Compound & Symmetry & Case & Theory & Remark & Result & measured \\
\hline
chromium(III) oxide chloride (CrOCl) & - & 2D sheet & HSEsol & - & calculated band gap 3.30 eV & - \\
vacancy-ordered double perovskite Cs2SnCl6 & Fm-3m & (110) surface, 11.0 Å film & HSE06@PBE & - & calculated minimum direct band gap 4.068 eV & bulk Cs2SnCl6 (vacancy-ordered double perovskite, Fm-3m): band gap = 3.9 eV \\
monoclinic MgBe₃O₄ & Cm & - & PBE & doubtful & directional harmonic mean hole mass ⟨1/mh*⟩⁻¹ 1.630 m_0 & - \\
RuRhO4 & P21/c & (001) surface, 7.7 Å film & r²SCAN+rVV10 & - & calculated band gap 0.00 eV & - \\